{"formula": "AsSeCl", "sg": "P3m1", "xc": "AFQMC", "cohesive energy [eV/atom]": 2.684}
{"formula": "MgBeC", "sg": "F4̄3m", "xc": "AFQMC", "cohesive energy [eV/atom]": 4.056}
{"formula": "Ca₂AuP", "sg": "Cm", "xc": "AFQMC", "cohesive energy [eV/atom]": 3.596}